Computed values

r2SCAN meta-GGA predicts that cubic IrP₃ (iridium triphosphide) (Im-3) (cell parameters taken from IrAs₃) has a ν (Hill average) of 0.050, a polycrystalline longitudinal sound velocity of 5.672 km/s, a polycrystalline transverse sound velocity of 3.905 km/s and a Debye temperature (elastic) of 471.8 K.
DFT-LDA predicts that cubic BBiSc₃ (Pm-3m) has a ν (Hill average) of 0.187, a polycrystalline longitudinal sound velocity of 5.458 km/s, a polycrystalline transverse sound velocity of 3.386 km/s and a Debye temperature (elastic) of 415.6 K.
DFT (PBEsol) predicts that AlP (Pa-3) (on the lattice of AlAs) has a ν (Hill average) of 0.147, a polycrystalline longitudinal sound velocity of 6.914 km/s, a polycrystalline transverse sound velocity of 4.448 km/s and a Debye temperature (elastic) of 527.5 K. As measured, unstrained AlP (F-43m) has a Debye temperature of 687 K (300 K).
PBE+SOC predicts that cubic MgS (magnesium sulphide) (Fm-3m) (cell parameters taken from MgSe) has a ν (Hill average) of 0.185, a polycrystalline longitudinal sound velocity of 5.791 km/s, a polycrystalline transverse sound velocity of 3.599 km/s and a Debye temperature (elastic) of 429.1 K.